First-principles data

Formula	Space group	Case	Method	Remark	Result	measured
Sb4S2SeTe3	Cm	-	sX-LDA	-	CBM effective mass 0.99 m0	-
NbCu$_3$Se$_3$Te	R3m	Sb replacing Te ($\mathrm{Sb_{Te}}$), 1 in 4	DFT (PBEsol)	-	calculated maximum gap around the Fermi energy 0.961 eV; calculated highest occupied to lowest unoccupied eigenvalue gap 0.000 eV	-
Ag$_4$LaMg$_2$Ca	R$\bar{3}$m	-	DFT (PBEsol)	-	N(E) within ~0.4 eV of E$_F$ 0.561 states/eV per atom	-
RhHg2	P4/mmm	Mg substituting for Hg, 1 in 16	r2SCAN meta-GGA	-	N(E) within ~0.4 eV of E$_F$ 0.382 states/eV per atom	-
ε-HFeO$_2$	Pmn2$_1$	-	DFT-LDA	-	N(E) within ~0.2 eV of E$_F$ 0.977 states/eV per atom; spin polarization near the Fermi level -54.30 %; largest local spin magnetic moment μ$_{spin}$ 2.388 μ_B	HFeO2 (goethite, Pnma): ordered moment = 3.8 μB (for Fe)
Mn$_2$Rb$_3$Br$_7$	I4/mmm	(001) slab, 13.6 Å film	DFT-LDA	not the ground state	calculated energy band gap 0.22 eV	-
V$_2$ZrTe$_6$	C2/m	isolated sheet, 1 layer	PBEsol+DMFT	-	maximum dynamically screened moment of a d shell in the paramagnetic state 1.433 μ_B; largest instantaneous d-electron local moment 2.262 μ_B; QP mass enhancement 2.440	-
Ti4Pt4GeSi3	I-42m	neutral Cu interstitial, 24-atom cell, from the pure elements	r²SCAN+D3(BJ)	-	defect formation energy 1.57 eV	-
GaPd$_2$Mn	P4/mmm	neutral Mn vacancy defect ($\mathrm{Vac_{Mn}}$), 32-atom cell	r2SCAN meta-GGA	-	N(E) within ~0.4 eV of E$_F$ 0.398 states/eV per atom; spin polarization near the Fermi level -26.88 %; M$_{tot}$ per cell 32.18 μ_B; largest local spin magnetic moment μ$_{spin}$ 4.285 μ_B	-
InGaN2	Cc	neutral In vacancy (site 1 of 2), 32-atom cell	r2SCAN meta-GGA	-	M$_{tot}$ per cell 3 μ_B; largest local spin magnetic moment μ$_{spin}$ 0.669 μ_B	-
FeCrAs	P$\bar{6}$2m	Ni replacing Cr ($\mathrm{Ni_{Cr}}$), 1 in 9	PBEsol+DMFT	not the ground state	maximum dynamically screened moment of a d shell in the paramagnetic state 2.529 μ_B; largest instantaneous d-electron local moment 3.030 μ_B	-
Zn$_9$Zr$_2$Y	R$\bar{3}$m	-	HISS	-	N(E) within ~0.4 eV of E$_F$ 0.500 states/eV per atom	-